crystal  symmetry  method  average volume per atom [Å3/atom]
Th3PaC4  C2/m  PBEsol  17.9
W3Si2O13  P31m  r²SCAN+U  14.3
Mo4ZrO14  P-1  rev-vdW-DF2  15.0
MnFePt2  Pmmm  r2SCAN  14.3